Simulation summary

Task: estimate the DFT (LDA) result for Pca2₁ HfO₂ with 6.25% Si on the cation sites ((001) film, 0% biaxial strain, one Hf₃₀Si₂O₆₄ SQS, lowest-barrier unconstrained switching path found, 32 f.u.) (remark: not checked against measurements; the path passes a structure below both polar states).
Answer: polarization reversal barrier 20.6 meV per formula unit

Q: What does HSE06 ΔSCF on r2SCAN+rVV10 geometries give for a C atom (bonded to 2 H, O and C; one of 2 alike) of gaseous diethoxy(methyl)silane (SiHMe(OEt)2) (isolated molecule)?
A: The C 1s core ionization energy (vacuum-level reference, calibrated using one measured peak) is 292.18 eV and the carbon 1s core-electron binding energy shift (ΔCEBE) from C bonded to 4 H in gaseous CH₄ is 1.34 eV.

Task: estimate the PBEsol on HSE06 geometries result for a vacancy of Mg next to interstitial H in MgO (Fm-3m) (charge 0, spin 1/2, about C4v symmetry, nucleus: O with 5 Mg at 2.14 to 2.23 Å, with the most spin) (remark: HSE06, which gave the structure, may spread the hole too far).
Answer: ¹⁷O isotropic hyperfine coupling constant -21.1 MHz, anisotropic ¹⁷O hyperfine coupling constant b (A∥ = a + 2b) -66.8 MHz, ¹⁷O nuclear quadrupole coupling e²Qq/h -7.82 MHz and local spin population from Voronoi analysis 0.458 electrons

Q: What does HSE06-D3(BJ)//r2SCAN+rVV10 give for tricarbonyl(trimethylenemethane)ruthenium adsorbed on H-passivated Si(100)-2×1 with each dimer atom bonded to one H (lateral cell area: 1.18 nm²) (remark: not checked against measurements)?
A: The molecular E_ads, negative for exothermic adsorption is -0.49 eV.

Task: estimate the rev-vdW-DF2 on r2SCAN+rVV10 geometries result for one NH3 molecule in hydrogenated amorphous silicon nitride (SiN:H) with 20% H (modelled as Si44N62H26) (at one cell's bottleneck, in a ring of 7 Si and 7 N atoms, centred 1.45 Å from the nearest atom of the undisturbed glass, closest contact H to H 1.67 Å) (remark: not checked against measurements; the glass is a bond-switching model; bonds of the glass change; for the intact gas, which may also react with the glass; a lower path may be missing; counted from a lower form of the glass).
Answer: migration energy Em (deepest site to the peak of the lowest-barrier path across the glass) 3.22 eV

Task: estimate the ωB97M-V//ωB97X-D3(BJ) result for the polar dissociation of an isolated HNO₃ molecule to HONO⁺ and O⁻ by electron impact (parent molecule: nitric acid) (remark: not checked against measurements).
Answer: Eth (thermochemical, 0 K) 12.49 eV

Q: What does HSE06 (partly with r2SCAN force constants) + T-matrix and Boltzmann transport give for a substitutional Mo impurity at the Hf site in monoclinic HfO₂ (P2₁/c) (1E20 defects/cm3, charge +2 each, free-carrier scattering off, lattice constants a < b < c) (remark: the same calculation in r2SCAN missed its lab check on dopants that give free carriers; the defect's scattering is probably a little low; the host's anharmonic force constants fit less well than usual)?
A: The a-axis phonon thermal conductivity at room temperature is 11.8 W/mK, the phonon thermal conductivity in the b direction at room temperature is 12.5 W/mK and the phonon thermal conductivity normal to the (001) plane at room temperature is 10.1 W/mK.

Q: What does rev-vdW-DF2 give for atomic Cl adsorbed on Si-terminated C54-TiSi2(111) precovered with 4.4 CH3CH(CH3)O per nm² (simulation cell of 1.36 nm² in the surface plane) (remark: the surface itself rearranges; the layer has a lower arrangement that the search missed; the search may have missed a lower arrangement of the layer)?
A: The net Bader charge of the adsorbate is -0.74 e, the adsorption-induced work function change is 0.25 eV and the highest adsorbate normal-mode frequency (harmonic approximation) is 245 1/cm.

Q: What does BEEF-vdW on rev-vdW-DF2 geometries give for an ordered monolayer of the carboxylic acid C3H6O2 (R-COOH → RCOO* + ½ H2, R = ethyl) on adsorbate-free Ru(0001) surface (areal density 3.97 nm⁻², 1-molecule supercell) (remark: not checked against measurements)?
A: The energy change per molecule on reaction of the gas with the uncoated surface (negative if energy is released) is -1.13 eV and the substrate workfunction (WF) before SAM deposition is 5.23 eV.

Q: What does RPBE//r2SCAN+rVV10 give for the reaction H* + H* → H2(g) (recombinative desorption) at neighbouring atoms of two dimers in one row (Si-H and Si-H) on otherwise clean Si(001)-2×1, with one Ga atom in the nearest like top site that isn't bonded to the site (2.36 nm² cell) (remark: not checked against measurements; a bare dimer is flat rather than buckled in some state)?
A: The energy change of reaction, final state = separated products is 1.38 eV and the surface reaction energy excluding product desorption is 1.94 eV.

Task: estimate the r2SCAN + Landauer transport result for ruthenium at the symmetric [11̄0] tilt boundary Σ3 (112) of fcc copper (on Cu sites, solute coverage 6.39 atoms/nm²) (remark: this method missed its lab check on pure metals' clean boundaries; may not be converged).
Answer: excess specific resistance relative to the clean boundary 0.383 fΩ m², RA 0.488 fΩ m², average reflection probability R 35.5 % and ballistic Landauer conductance per unit area 0.7278 ×10¹⁵ S/m²

Task: estimate the r2SCAN+rVV10//rev-vdW-DF2 result for CoCl₂* + H* -> CoCl* + HCl* on Co/Si-terminated CoSi (100) (remark: this method puts whole depositions too far uphill; the energy of spin polarization is rev-vdW-DF2's; the slab's lower magnetic state isn't used).
Answer: energy change of the surface reaction, each species adsorbed on its own 1.58 eV

Q: What does DFT-HSE06 give for N on O's site in wurtzite ZnO (P63mc) (charge 0, spin 1/2, about Cs symmetry, nucleus: O with 4 Zn at 1.98 to 1.99 Å, 3.14 Å from the atom with the most spin) (remark: its structure isn't quite that of the measured centre)?
A: The ¹⁷O isotropic hyperfine coupling constant is -12.2 MHz, the anisotropic ¹⁷O hyperfine coupling constant b (A∥ = a + 2b) is -8.07 MHz, the ¹⁷O nuclear quadrupole coupling e²Qq/h is -0.82 MHz, the η is 0.18, the local spin population from Voronoi analysis is 0.046 electrons and the s-orbital spin population in the atom's PAW sphere is 0.002 electrons.

Task: estimate the transition-state theory on ωB97M-V//r2SCAN+rVV10 result for PH3 adsorbed on methylated a-SiO₂ slab modeling SiOCH, bearing 2.8 Si-CH₃ groups and 1.4 OH groups per nm² (1.45 nm² supercell, gas pressure 10 Pa) (remark: not checked against measurements; one patch of a glass that a learned potential made; the slab may have a lower form).
Answer: log10 θeq of the intact molecule at 250 °C, neglecting reactions -7.0

Task: estimate the RPBE-D3//r2SCAN+rVV10 result for MoCl₅/H/Si₀.₅Ge₀.₅(100)-(2×1) with 1 ML H, i.e. one H per surface dimer atom (molecular adsorption, coverage 0.82 nm⁻²) (remark: not checked against measurements; one random arrangement of the alloy; a bond of the surface opens).
Answer: E_ads (negative for stable adsorption) -0.76 eV

Task: estimate the HSE06 on r2SCAN+rVV10 geometries result for P-substituted 2H-MoS₂ (P63/mmc, 2.08% of S replaced, N_P = 7.7×10²⁰ cm⁻³) (layered crystal in bulk form, neutral dopant superlattice, r2SCAN+rVV10 cell parameters of the undoped host, SOC excluded) (remark: this method missed its lab check).
Answer: theoretical host band gap change from the same number of free holes alone (jellium countercharge, no dopant atoms) -0.056 eV, optical effective mass m*_opt of the dopant-free host with as many holes and a uniform neutralizing background 0.774 m0 and unscreened intraband plasma energy ħω_p of the undoped host cell charged with an equal number of holes in jellium 1.17 eV